Calculated properties

Pb3CdSe4 [P4/mmm], +1% biaxial strain in the (100) plane
functional: r2SCAN-L
strain energy E_s: 1.689 meV/atom
half-trace of the in-plane stress tensor (compression negative): 0.891 GPa

tetragonal WFe3Ni4 [I4/mmm], external pressure of 8 GPa
functional: GGA-PBEsol
V/N: 10.8 Å3/atom

monoclinic Mo5Rh3Ni2 [Cm], external pressure of 10 GPa
functional: r2SCAN meta-GGA
V/N: 13.5 Å3/atom

monoclinic LaZr7Si8 [Cm]
functional: TM
DOS within ~0.4 eV of E_F: 0.392 states/eV per atom

monoclinic Mn2CoS2O4 [Cm]
functional: HISS
largest local magnetic moment (spin contribution): 2.970 Bohr magnetons

monoclinic FePS [P2_1/c]
functional: GGA-PBEsol
elastic Debye temperature θ_D: 761.4 K

C4H12I4N2 [P-1], at 3 GPa
functional: HSE06 hybrid DFT
computed min. direct gap: 2.688 eV

trigonal CoNi3Cu2 [P3m1]
functional: N12
remark: doubtful: it includes the strain energy of another functional's geometry
ΔE_f: 0.01 eV per atom

cubic Mn2CoIn [F-43m], biaxially strained by +2.4% in the (001) plane
functional: PET-OMat-S (machine-learned potential)
V/N: 14.5 Å3/atom

Ca2Al2O5 [Ima2]
functional: r2SCAN meta-GGA
remark: doubtful
hole effective mass (harmonic mean over directions): 1.296 m0

orthorhombic Ga3Al3N5P [Pmm2], uniaxial strain ∥ [010]: -1.5%
functional: r2SCAN-L
remark: doubtful: the average over energy may be far from the value at the Fermi level itself, and can even change the other way
DOS within ~0.4 eV of E_F: 0.035 states/eV per atom

orthorhombic Ir6Zn3Al2Ga [Cmmm]
functional: r2SCAN meta-GGA
unit-cell edge length a: 4.238 Å
b-axis lattice constant: 12.72 Å
cell length c: 6.012 Å
ρ: 15.10 g/cm3
average nearest-neighbor distance: 2.583 Å

rhombohedral RbAuF6 [R-3], biaxially strained by +1% in the (0001) plane
functional: vdW-DF-C09
V/N: 15.6 Å3/atom

rhombohedral GeSbTe3 [R3m], biaxially strained by +1.5% in the (0001) plane
functional: DFT-LDA
computed E_gap: 0.00 eV

Ti5Mn4Cu [P4/mmm]
functional: MACE-MPA-0 (machine-learned potential)
frequency of the lowest Γ-point optical mode (negative values denote imaginary frequencies): 59.00 cm-1

monoclinic MoPO5 [C2/c], external pressure of 8 GPa
functional: SCAN0
largest local magnetic moment (spin contribution): 0.887 Bohr magnetons

monoclinic HfPt2Se4Te2 [Cm]
functional: HSE06+D3(BJ)
computed min. direct gap: 0.781 eV

monoclinic K6GaBAs4 [C2]
functional: r2SCAN meta-GGA
V/N: 34.2 Å3/atom

Pd3Nb2S8 [P-3m1]
functional: r2SCAN+D3(BJ)
average electron effective mass: 1.41 m0

Ba2PtO2F2 [I4/mmm], -1.2% biaxial strain in the (110) plane
functional: GGA-PBEsol
V/N: 16.7 Å3/atom

monoclinic ordered Zn0.5Cd0.5O2 [P2_1/c]
functional: SevenNet-l3i5 (machine-learned potential)
ΔE_f: -0.61 eV per atom

InGa4N2As3 [R3m]
functional: r2SCAN meta-GGA
unit-cell edge length a: 3.748 Å
cell length c: 46.77 Å
ρ: 5.659 g/cm3
average nearest-neighbor distance: 2.221 Å

rhombohedral MgZn4Se2Te3 [R3m], uniaxial strain ∥ [11-20]: -1%
functional: SG4
computed min. direct gap: 0.573 eV

rhombohedral Ca3Ni7SiGe [R3m]
functional: r2SCAN meta-GGA
DOS within ~0.4 eV of E_F: 0.547 states/eV per atom